Calculated properties

| compound | space group | system | method | remark | result |
|---|---|---|---|---|---|
| beta-gallium(III) oxide | - | Na_Ga, charge -1, spin 1/2, on the Ga site with 6 O at a mean 2.00 Å, about C1 symmetry, nucleus: Ga with 6 O at 1.94 to 2.05 Å, 2.05 Å from the atom with the most spin | HSE06 | the isotropic part lacks core polarization | principal ⁶⁹Ga hyperfine value (smallest in size) -42.7 MHz; principal ⁶⁹Ga hyperfine value (middle in size) -43.0 MHz; principal ⁶⁹Ga hyperfine value (largest in size) -43.7 MHz |
| the reaction SiH4* → SiH3* + H* on Mo(110) precovered with 2.9 (CH3)3CN per nm² | - | 1.75 nm² cell | harmonic transition-state theory on r²SCAN+rVV10//rev-vdW-DF2 | the same calculation in rev-vdW-DF2 missed its lab check on clean surfaces' barriers; an adsorbed state may be short-lived | log10 of the backward rate constant in s⁻¹ (300 °C, per site at unit coverages) 7.0 |
| gas-phase reaction HfCp2Cl2 + SiH3OSiOSiH3 → Hf(SiCl(OSiH3)2)Cp2Cl | - | second reactant: a molecular model of a twofold Si, which is a silylene; surface modeled: silica | transition-state theory with Eckart tunneling on ωB97M-V//ωB97X-D3(BJ) | not checked against measurements; overstated, as the saddle lies below the reactants | log10 of the rate constant in cm³ molecule⁻¹ s⁻¹ (100 °C, high-pressure limit) -14.0; log10 of the rate constant in cm³ molecule⁻¹ s⁻¹ (200 °C, high-pressure limit) -14.5; log10 of the rate constant in cm³ molecule⁻¹ s⁻¹ (300 °C, high-pressure limit) -14.8; log10 of the rate constant in cm³ molecule⁻¹ s⁻¹ (400 °C, high-pressure limit) -15.0 |
| amorphous Si3N4 with 4.3 NH2 and 4.3 NH per nm² | - | N atom (bonded to 2 H and C, and to Si of the surface; donating an H bond to N) of intact adsorbed BuNH2, coverage 0.86 per nm² | r²SCAN ΔSCF on r²SCAN+rVV10 geometries | not checked against measurements; one small patch, and a learned potential made the glass; the surface is metastable, as it has a lower form; a bond of the surface opens | core-level N 1s binding-energy shift (relative to N bonded to 2 H and C in gaseous BuNH2) 0.69 eV; initial-state part of the N 1s shift (relative to N bonded to 2 H and C in gaseous BuNH2) 2.48 eV; final-state (screening) part of the N 1s shift (relative to N bonded to 2 H and C in gaseous BuNH2) -1.79 eV |
| amorphous InGaZnO4 (a-InGaZnO4) | - | O atom (bonded to 1 In, 2 Ga and 1 Zn; 2.74 Å from the defect) at an O vacancy (charge +2; the missing O was bonded to 2 In and 2 Ga; nearest metals Ga at 2.2 Å, In at 2.3 Å, Ga at 2.3 Å, In at 2.7 Å and Zn at 3.0 Å) | r2SCAN | not checked against measurements; a learned potential made the glass; includes a lasting rearrangement of the glass; without the cell's charged background, about 0.2 eV higher per unit of positive charge; with the core hole its sign may differ | initial-state O 1s binding-energy shift (relative to its element's mean in the defect-free film) 0.19 eV; initial-state O 1s binding-energy shift (relative to the same atom without the defect) 0.27 eV |
| In2O3 (Ia-3) with Hf on 3.12% of the In sites (9.5×10²⁰ cm⁻³) | - | periodic array of neutral dopants, site beside 6 O, at the undoped r2SCAN lattice, site symmetry 2, no spin-orbit coupling | LAK on r²SCAN geometries | not checked against measurements; another form is close in energy, and other methods may prefer it | Fermi level above the conduction band edge (undoped host with as many electrons in jellium) 1.174 eV |
| gas-phase dissociation Sn(iPr)(NMe2)2 → Sn(NMe2)2 + iPr | - | - | r²SCAN-D4//ωB97X-D3(BJ) | not checked against measurements | bond dissociation energy at 0 K 0.57 eV |
| elementary step Al(CH3)2* + TaF5* → Al(CH3)2F* + TaF4* on Al-terminated Al3Ta(110) | - | - | harmonic transition-state theory on r²SCAN+rVV10//rev-vdW-DF2 | the same calculation in rev-vdW-DF2 missed its lab check on barriers | log10 of the forward rate constant in s⁻¹ (200 °C, per site at unit coverages) 12.6; log10 of the forward rate constant in s⁻¹ (300 °C, per site at unit coverages) 12.5; log10 of the forward rate constant in s⁻¹ (400 °C, per site at unit coverages) 12.5; log10 of the backward rate constant in s⁻¹ (300 °C, per site at unit coverages) 5.6 |
| the first transition state in the aqueous oxidation of the Si-As bond of Si(OH)3-AsH2 (a cluster model of arsenic-doped silicon) by HO2⁻ | - | 3 further explicit waters, etchant at 1 mol/L, multistep oxidation; at this point: Si-O forms | ωB97M-V/SMD//B3LYP-D4 | - | Si-As Wiberg bond order (bond to the leaving group) 0.87; intrinsic atomic orbital charge on the central Si 1.60 e; intrinsic atomic orbital charge on the leaving As -0.15 e; Si-O Wiberg bond order (forming bond) 0.18 |
| exchange reaction ScCl3(g) + Al(N(CH3)2)3(g) → Sc(N(CH3)2)Cl2(g) + Al(N(CH3)2)2Cl(g) | - | - | ωB97M-V//ωB97X-D3(BJ) | not checked against measurements | reaction enthalpy at 298 K -1.8 kJ/mol; Gibbs energy of reaction at 100 °C and 1 bar -10.7 kJ/mol; Gibbs energy of reaction at 200 °C and 1 bar -13.0 kJ/mol; Gibbs energy of reaction at 300 °C and 1 bar -15.2 kJ/mol; Gibbs energy of reaction at 400 °C and 1 bar -17.5 kJ/mol |
| 3C-silicon carbide | F-43m | Ge_Si, charge state q = 0 | r²SCAN + T-matrix and Boltzmann transport | this method missed its lab check; may not be converged in the phonon mesh | lattice thermal conductivity at 300 K (1e17 defects/cm³) 504 W/(m K); lattice thermal conductivity at 300 K (1e18 defects/cm³) 493 W/(m K); lattice thermal conductivity at 300 K (1e19 defects/cm³) 424 W/(m K); lattice thermal conductivity at 300 K (1e20 defects/cm³) 264 W/(m K); lattice thermal conductivity at 300 K (1e21 defects/cm³) 120 W/(m K) |
| Cu2O(100) (native Cu oxide model, 5.6 bridging OH/nm²) vs. a-SiO2 (4.1 OH/nm²) | - | initial uptake of MoCl5 after the inhibitor (dimethylamino)trimethylsilane (100 Pa; a full layer wherever it stays), precursor supplied at 10 Pa | transition-state theory on HSE06-D3(BJ)//r²SCAN+rVV10 (no better than guessing on published processes) | r2SCAN+rVV10 missed its lab check on sticking probabilities; first steps on ideal surfaces, not a film's selectivity; one patch of a glass that a learned potential made; the slab has a lower form; this approach missed its lab check on selectivity; uptake on oxidised Cu is rough | log10 of the uptake rate on oxidised Cu over that on SiO2 (250 °C) -2.4 |
| (EtCp)Ir(CHD)/H2 thermal ALD process for Ir on Ir(111) | - | doses: 10 Pa for 2 s then 100 Pa for 10 s, with 5 s purges, chd: 1,3-cyclohexadiene | a mean-field microkinetic model on r²SCAN+rVV10//rev-vdW-DF2 (worse than guessing on published processes) | this model missed its lab check; the model has no sink for the precursor's carbon, so any that stays limits growth; no sign that the precursor is stable | highest temperature of the ALD window (scanned from 50 to 400 °C) 400 °C |
| gas-phase electron-impact dissociative ionization ReOF5 + e⁻ → F⁺ + ReOF4 + 2e⁻ | - | - | r²SCAN-D4//ωB97X-D3(BJ) | not checked against measurements | thermochemical threshold energy at 0 K 20.75 eV |
| the reaction CH3NH* → CH2NH* + H* on Si-terminated C54-TiSi2(111) | - | - | r²SCAN+rVV10//rev-vdW-DF2 | not checked against measurements | reaction energy (each species adsorbed separately) 0.29 eV |
| M-phase (P21/c) ZrO2 (-111) film with 2 layers of metal ions and vacuum on both sides | - | per face and per 44 Å² cell: 4 O exchanged, each for 2 F | HSE06 on r²SCAN+rVV10 geometries | this method missed its lab check; it may have no barrier to the lower form; only metastable; the k-mesh can miss a band edge | ionisation energy (from the bulk band edge, face with the higher vacuum level) 10.65 eV; ionisation energy (from the bulk band edge, face with the lower vacuum level) 10.57 eV |
| orthorhombic (oIII, Pca2_1) HfO2 with 6.25% of its oxygen sites left vacant without charge compensation | - | stress-free Hf32O60 supercell, uniform polarization switching with interchange of the polar and nonpolar layers | PBEsol | not checked against measurements | switching barrier 70.8 meV per formula unit; energy of the reversed state relative to the start, with the dopants left in place 20.3 meV per formula unit; spontaneous polarization (half the charge switched along c) 55.6 μC/cm² |
| clean TiN(100) surface | - | tricarbonyl(trimethylenemethane)ruthenium adsorbed on a full inhibitor layer of trichloro(propyl)silane (bound by Si(nPr)Cl3 → SiC3H7Cl2* + Cl*; 1.7 per nm²), less one molecule per cell,, 1.78 nm² periodic slab model | r²SCAN+rVV10 | not checked against measurements; its electronic state is in doubt | molecular adsorption energy (negative if bound) -1.28 eV |
| alpha-aluminum oxide | - | Au_Al, +2 charge state, excluding phonon scattering by free carriers, isotropic average | r²SCAN + T-matrix and Boltzmann transport | this method missed its lab check on dopants that give free carriers; the defect's scattering is probably a little low; may not be converged in the phonon mesh | threshold defect concentration (lowering the lattice thermal conductivity at 300 K by 10%) 1.3e+19 cm⁻³; threshold defect concentration (lowering the lattice thermal conductivity at 300 K by 50%) 2.1e+20 cm⁻³ |
| H2* + Cl* → HCl* + H* on the silicon-terminated (10-12) surface of TaSi2 | - | - | harmonic transition-state theory on RPBE//rev-vdW-DF2 | - | log10 of the forward rate constant in s⁻¹ (200 °C, per site at unit coverages) -1.6; log10 of the forward rate constant in s⁻¹ (300 °C, per site at unit coverages) 0.3; log10 of the forward rate constant in s⁻¹ (400 °C, per site at unit coverages) 1.6; log10 of the backward rate constant in s⁻¹ (300 °C, per site at unit coverages) 8.4 |
| gaseous Ir(PMe3)⁻ | - | singlet, anion of: (trimethylphosphine)iridium | r²SCAN-D4//ωB97X-D3(BJ) | a ground state's spin is unsure; more diffuse functions might bind the anion more; the ion is at best metastable | electronic energy of the triplet relative to the singlet 0.17 eV |
| junction of face-centered cubic copper (111) and hexagonal close-packed ruthenium (0001) | - | stack order bottom → top, 16:13 coincidence-lattice match, strained by at most 1.9%, twist angle 14° between consecutive crystals' close-packed rows | r2SCAN | an idealized interface | interlayer spacing (between the lower Cu and the upper Ru) 2.27 Å; shortest Cu-Ru distance (between the lower Cu and the upper Ru) 2.46 Å |
| polar orthorhombic (Pca21) ZrO2 with Yb on 12.5% of the cation sites and compensating vacancies on 3.12% of the O sites | - | zero external stress, one Zr28Yb4O62 SQS supercell, one domain, index 1 for the long axis and 3 for the polar axis, pointing along P relative to fluorite | r²SCAN+rVV10 | functionals disagree widely | clamped-ion piezoelectric constant e33 0.51 C/m²; internal-strain part of the piezoelectric constant e33 -1.01 C/m² |
| Ru | P63/mmc | solute Al on the (0001) surface, unreconstructed, with the B step (close-packed, with a triangular microfacet), on the vicinal (01-19) surface with terraces 10.5 Å wide on average, between A and B steps in turn, one Al per 8.1 Å of step, with Al as an adatom on the terrace, in an fcc hollow | PBEsol | not checked against measurements; on a coarse k-mesh | energy above its best site as an adatom on the terrace 0.15 eV |